Calculated properties

compound	method	remark	log10(k$_{obs}$/s⁻¹) under pseudo-first-order conditions, 100 Pa co-reactant, 200 °C	log10(k$_{obs}$/s⁻¹) under pseudo-first-order conditions, 100 Pa co-reactant, 300 °C	log10(k$_{obs}$/s⁻¹) under pseudo-first-order conditions, 100 Pa co-reactant, 400 °C
gas-phase reaction In(OiPr)3 + NH3 → In(NH2)(OiPr)2 + iPrOH	transition-state theory on ωB97M-V//PBE0-D3(BJ)	not checked against measurements; the saddle lies below the separated products; the reactants first form a complex; the barrier from the reactants' complex may be much higher	6.3	5.7	5.2